formula  symmetry  method  avg. distance from Al to its 6 NNs [Å]  avg. distance from In to its 6 NNs [Å]
monoclinic Cu₃AlIn₂O₆  C2/m  GGA-PBEsol  1.935  2.180